{"compound": "thermal ALD of Mo on Mo(321) from Mo(C6H6)2, then H2O", "system": "doses: 10 Pa for 2 s then 100 Pa for 10 s, with 5 s purges", "method": "a mean-field microkinetic model on optB88-vdW//rev-vdW-DF2 (worse than guessing on published processes)", "remark": "this model missed its lab check; every site acts as a step edge in the model; the precursor already loosens a ligand as it lands; the model has no sink for the precursor's carbon, so any that stays limits growth; saturation is unsure, as dense layers rebuild the surface; no growth of Mo, with solid MoO2 favoured; that may be false, as this functional puts deposition too far uphill", "net Mo growth per cycle (100 °C) [atoms/nm²]": 0.00, "net Mo growth per cycle (200 °C) [atoms/nm²]": 0.046}